rev-vdW-DF2//r2SCAN+rVV10 gives the etch step (*Si)2SiCl2 + H(g) → (*Si)SiHCl2 + *Si• (H• breaking the Si-Si back bond; once the site has reacted with 1 Cl2) on Si(111) terminated with one Cl per outermost Si atom (surface unit cell of 1.15 nm²) (remark: r2SCAN+rVV10 missed its lab check on barriers; an adsorbed atom starts beneath the surface; includes the strain of a crowded layer; its electronic state is in doubt; semilocal DFT tends to lower or remove radicals' barriers; the path was followed in a higher electronic state) a reverse barrier of 2.63 eV.